{"formula": "hexagonal gallium nitride", "case": "Pd_Ga, charge 0, spin 3/2, about C3v symmetry, nucleus: Ga with 4 N at 1.93 to 1.95 Å, 3.21 Å from the atom with the most spin, mean of 6 alike", "xc": "HSE06 hybrid DFT", "remark": "the isotropic part lacks core polarization", "isotropic hf interaction constant a of ⁶⁹Ga [MHz]": -8.70, "axial hyperfine coupling constant b of ⁶⁹Ga (with A∥ = a + 2b) [MHz]": -0.66}
{"formula": "β-gallium oxide", "case": "Be_Ga-Zr_Ga complex, charge +1, spin 1/2, on the Ga site with 4 O at a mean 1.84 Å and the Ga site with 6 O at a mean 2.00 Å, about C1 symmetry, nucleus: Ga with 6 O at 1.92 to 2.11 Å, 2.11 Å from the atom with the most spin", "xc": "PBEsol on HSE06 geometries", "remark": "the isotropic part lacks core polarization", "isotropic hf interaction constant a of ⁶⁹Ga [MHz]": -50.4, "axial hyperfine coupling constant b of ⁶⁹Ga (with A∥ = a + 2b) [MHz]": -0.90}
{"formula": "zinc-blende gallium arsenide", "sg": "F-43m, no. 216", "case": "Ga_As-S_As complex, charge +1, spin 1, about Cs symmetry, nucleus: Ga with 1 Ga at 2.39 Å, 2 As at 2.47 Å and 1 S at 2.50 Å, 2.39 Å from the atom with the most spin", "xc": "HSE06 hybrid DFT", "remark": "the ground state is unsure; the isotropic part lacks core polarization", "isotropic hf interaction constant a of ⁶⁹Ga [MHz]": -81.4, "axial hyperfine coupling constant b of ⁶⁹Ga (with A∥ = a + 2b) [MHz]": 2.14}
{"formula": "low quartz (silica)", "case": "Ga_Si-K_i complex, charge +1, spin 1/2, about C1 symmetry, nucleus: Ga with 4 O at 1.75 to 1.93 Å, part of the defect, 1.93 Å from the atom with the most spin", "xc": "r2SCAN on HSE06 geometries", "remark": "HSE06, which gave the structure, may spread the hole too far; the isotropic part lacks core polarization; in a test radical the isotropic part was over 25% off the all-electron value", "isotropic hf interaction constant a of ⁶⁹Ga [MHz]": -73.3, "axial hyperfine coupling constant b of ⁶⁹Ga (with A∥ = a + 2b) [MHz]": -1.38}
{"formula": "zinc-blende gallium phosphide", "case": "N_P-S_P complex, charge 0, spin 1/2, about Cs symmetry, nucleus: Ga with 4 P at 2.36 to 2.37 Å, 7.33 Å from the atom with the most spin", "xc": "DD-PBE0 on HSE06 geometries", "remark": "this charge is never the stable one; rough, as it's sensitive to the k-mesh; the isotropic part lacks core polarization", "isotropic hf interaction constant a of ⁶⁹Ga [MHz]": 95.6, "axial hyperfine coupling constant b of ⁶⁹Ga (with A∥ = a + 2b) [MHz]": 2.20}
{"formula": "InGaZnO4", "sg": "P2/m", "case": "Ga on Zn's site next to Li on Zn's site, Ga and Zn ordered in rows, charge +1, spin 1/2, about C1 symmetry, nucleus: Ga with 4 O at 1.83 to 1.88 Å, 2.65 Å from the atom with the most spin", "xc": "DD-PBE0 on HSE06 geometries", "remark": "the isotropic part lacks core polarization", "isotropic hf interaction constant a of ⁶⁹Ga [MHz]": -36.8, "axial hyperfine coupling constant b of ⁶⁹Ga (with A∥ = a + 2b) [MHz]": -0.50}
{"formula": "alpha-alumina", "sg": "R-3c, no. 167", "case": "Ga_Al-La_Al complex, charge +1, spin 1/2, about C1 symmetry, nucleus: Ga with 5 O at 1.82 to 2.12 Å, part of the defect, 2.36 Å from the atom with the most spin", "xc": "HSE06 hybrid DFT", "remark": "the isotropic part lacks core polarization", "isotropic hf interaction constant a of ⁶⁹Ga [MHz]": -53.1, "axial hyperfine coupling constant b of ⁶⁹Ga (with A∥ = a + 2b) [MHz]": -1.86}